First-principles data

According to RPBE, sulfur at the Σ5 (001) twist grain boundary in face-centered cubic rhodium (one solute atom per 0.72 nm²) (remark: only its sign in r2SCAN was checked against measurements) has a Rice-Wang change in the work of separation per solute atom (negative if embrittling) (solute left where the cleavage finds it) of -1.98 eV. At the GGA-PBEsol level, N at the (11-22)[1-100] symmetric tilt grain boundary of hcp Ru (one solute atom per 0.95 nm²) (remark: only its sign in r2SCAN was checked against measurements) shows a Rice-Wang change in the work of separation per solute atom (negative if embrittling) (solute left where the cleavage finds it) of -2.12 eV. At the GGA-PBEsol level, Nb at the bcc Mo Σ11 (332)[1-10] symmetric tilt boundary (one solute atom per 0.93 nm²) (remark: only its sign in r2SCAN was checked against measurements) shows a Rice-Wang change in the work of separation per solute atom (negative if embrittling) (solute left where the cleavage finds it) of 0.10 eV. According to RPBE, Cl at the Rh(111)/TiN(001) coincidence interface (one solute atom per 1.00 nm², matched at 16:11 surface cells, rotated by 4.3°, TiN strained by 2.4% and -0.8%) (remark: the same calculation in r2SCAN missed its lab check; an idealized interface, with no sites tried inside the TiN) has a Rice-Wang change in the work of separation per solute atom (negative if embrittling) (solute on the TiN fracture surface) of -3.54 eV. According to r²SCAN, Ru at the Rh(111)/α-quartz SiO2(0001) coincidence interface with O-terminated SiO2 (one solute atom per 0.81 nm², matched at 13:4 surface cells, rotated by 13.9°, SiO2 strained by -1.5% and -1.5%) (remark: this method missed its lab check; an idealized interface, with no sites tried inside the SiO2; the host has moments that may be an artifact; the fracture surfaces are metastable; the bare oxygen-rich face may have a lower form) has a Rice-Wang change in the work of separation per solute atom (negative if embrittling) (solute on the Rh fracture surface) of 0.26 eV and a change in the work of separation per area (solute on the Rh fracture surface) of 0.05 J/m². According to GGA-PBEsol, O_i at the Σ5 (310)[001] STGB of CsCl-type NiAl (one solute atom per 0.78 nm²) (remark: not checked against measurements) has a Rice-Wang change in the work of separation per solute atom (negative if embrittling) (solute left where the cleavage finds it) of -0.17 eV. At the r²SCAN level, zinc at the coincidence-lattice interface of rhodium (111) with the (0001) face of β-phase Si3N4 (one solute atom per 1.56 nm², matched at 25:3 surface cells, rotated by 30°, Si3N4 strained by 2% and 2%) (remark: this method missed its lab check; an idealized interface, with no sites tried inside the Si3N4; the host has moments that may be an artifact) shows a Rice-Wang change in the work of separation per solute atom (negative if embrittling) (solute on the Rh fracture surface) of 0.03 eV and a change in the work of separation per area (solute on the Rh fracture surface) of 0.00 J/m². At the RPBE level, P at the Cu Σ3 (112)[1-10] symmetric tilt GB (fcc) (one solute atom per 0.63 nm²) (remark: only its sign in r2SCAN was checked against measurements) shows a Rice-Wang change in the work of separation per solute atom (negative if embrittling) (solute at its most stable site on either fracture surface) of -0.79 eV. At the RPBE level, Ti at the coincidence-site interface formed by Mo(110) and wurtzite-type AlN(000-1) with N termination (one solute atom per 0.84 nm², matched at 6:5 surface cells, rotated by 19.5°, AlN strained by 1.4% and -0.6%) (remark: the same calculation in r2SCAN missed its lab check; an idealized interface, with no sites tried inside the AlN) shows a Rice-Wang change in the work of separation per solute atom (negative if embrittling) (solute on the Mo fracture surface) of 0.49 eV. At the r²SCAN level, the N interstitial at the coincidence-lattice interface between NiAl(110) and Ru(0001) (one solute atom per 0.93 nm², matched at 8:15 surface cells, rotated by 30°, Ru strained by -0.2% and -2.2%) (remark: this method missed its lab check; an idealized interface, with no sites tried inside the Ru; the conductor would break within itself first) shows a Rice-Wang change in the work of separation per solute atom (negative if embrittling) (solute on the NiAl fracture surface) of -0.73 eV and a change in the work of separation per area (solute on the NiAl fracture surface) of -0.13 J/m². According to GGA-PBEsol, Mn at the coincidence-site interface formed by Cu(111) and wurtzite-type AlN(000-1) with N termination (one solute atom per 0.72 nm², matched at 13:9 surface cells, rotated by 13.9°, AlN strained by -2.2% and -2.2%) (remark: the same calculation in r2SCAN missed its lab check; an idealized interface, with no sites tried inside the AlN; the fracture surfaces are metastable; the conductor would break within itself first; includes a transfer of charge that parted faces wouldn't have) has a Rice-Wang change in the work of separation per solute atom (negative if embrittling) (solute on the AlN fracture surface) of -2.15 eV. According to r²SCAN, Cl substituting for Si at the coincidence interface of Si-terminated CoSi2(111) with bcc Ta(110) (one solute atom per 1.22 nm², matched at 5:8 surface cells, rotated by 24.7°, Ta strained by 0.5% and -1.5%) (remark: this method missed its lab check; an idealized interface, with no sites tried inside the Ta; the conductor would break within itself first) has a Rice-Wang change in the work of separation per solute atom (negative if embrittling) (solute on the Ta fracture surface) of -3.88 eV and a change in the work of separation per area (solute on the Ta fracture surface) of -0.51 J/m². According to RPBE, O at the Mo(110)/TaN(0001) coincidence interface with Ta-terminated WC-type TaN (one solute atom per 1.05 nm², matched at 15:14 surface cells, rotated by 0.4°, TaN strained by 1.4% and -0.7%) (remark: the same calculation in r2SCAN missed its lab check; an idealized interface, with no sites tried inside the TaN) has a Rice-Wang change in the work of separation per solute atom (negative if embrittling) (solute on the Mo fracture surface) of -1.85 eV. According to r²SCAN, Sn on the Si site at the (112)[1-10] symmetric tilt grain boundary in C11b MoSi2 (one solute atom per 0.82 nm²) (remark: not checked against measurements) has a Rice-Wang change in the work of separation per solute atom (negative if embrittling) (solute at its most stable site on either fracture surface) of -1.37 eV, a change in the work of separation per area (solute at its most stable site on either fracture surface) of -0.27 J/m² and a free-surface segregation energy from a substitutional site in bulk MoSi2 (negative if bound) (solute at its most stable site on either fracture surface) of -2.18 eV. According to RPBE, Cu at the coincidence interface of Ru(0001) with N-terminated TiN(111) (one solute atom per 1.01 nm², matched at 16:13 surface cells, rotated by 13.9°, TiN strained by 0.3% and 0.3%) (remark: the same calculation in r2SCAN missed its lab check; an idealized interface, with no sites tried inside the TiN) has a Rice-Wang change in the work of separation per solute atom (negative if embrittling) (solute on the Ru fracture surface) of -0.06 eV. According to GGA-PBEsol, N at the Σ5 symmetric tilt grain boundary on the (210) plane with [001] tilt axis in fcc Ir (one solute atom per 0.83 nm²) (remark: only its sign in r2SCAN was checked against measurements; the fracture surfaces are metastable) has a Rice-Wang change in the work of separation per solute atom (negative if embrittling) (solute at its most stable site on either fracture surface) of -2.21 eV.